First-principles data

Na2P3 [Fmmm, orthorhombic] by DFT (r2SCAN) → effective mass of electrons along the crystallographic c axis 0.36 m0, electron effective mass along a 0.62 m0, me* along b 1.3 m0
Br4I3SeTa3 [P3m1, trigonal] by r2SCAN+rVV10 → electron eff. mass (ab plane) 4.7 m0, effective mass of electrons along the crystallographic c axis 1.0 m0
InGeNbO6 [P42nm] by DFT (r2SCAN) → electron eff. mass (ab plane) 1.4 m0, effective mass of electrons along the crystallographic c axis 0.66 m0
FSSb [Pnma, orthorhombic] by r2SCAN+rVV10 → me* along b 0.26 m0, effective mass of electrons along the crystallographic c axis 0.42 m0, electron effective mass along a 0.44 m0